Q: What does LDA on r2SCAN+rVV10 geometries give for a free-standing (001) film of 6 cation layers cut from polar orthorhombic (Pca21) HfO2 (polar axis c, 1×2 cell, with 2 × (OH⁻ added on the positive face and H⁺ added on the negative face), doped with 1 Ti for Hf per 52 Å² cell, dopants in the outermost cation layer at the polarization's negative face) (remark: not checked against measurements)?
A: The solution energy with chemical potentials set by rutile TiO$_2$ and m-HfO$_2$ is -0.361 eV per Ti.